## wurtzite GaN (P63mc), P on N's site next to interstitial Be, charge +2, atom: P with 4 Ga at 2.20 to 2.23 Å, part of the defect
r2SCAN ΔSCF results
remark: such values missed their lab check, which had only other elements
core-level P 2p binding-energy shift (relative to P on Ga's site at charge +2): -5.32 eV
initial-state part of the P 2p shift (relative to P on Ga's site at charge +2): -4.82 eV
final-state (screening) part of the P 2p shift (relative to P on Ga's site at charge +2): -0.50 eV

## InP, (Be_In + Vac_P) complex, charge 0, atom: P with 1 Be at 2.14 Å and 3 In at 2.57 to 2.58 Å, 2.1 Å from the defect
r2SCAN ΔSCF results
remark: such values missed their lab check, which had only other elements; one k-point can split like atoms by about 0.3 eV
core-level P 2p binding-energy shift (relative to the perfect crystal): -0.09 eV
initial-state part of the P 2p shift (relative to the perfect crystal): -0.17 eV
final-state (screening) part of the P 2p shift (relative to the perfect crystal): 0.08 eV

## GaP, (O_P + Zn_Ga) complex, charge 0, atom: P with 1 Zn at 2.29 Å and 3 Ga at 2.34 to 2.36 Å, 2.3 Å from the defect
PBEsol ΔSCF on r2SCAN geometries results
remark: such values missed their lab check, which had only other elements; one k-point can split like atoms by about 0.3 eV
core-level P 2p binding-energy shift (relative to the perfect crystal): -0.22 eV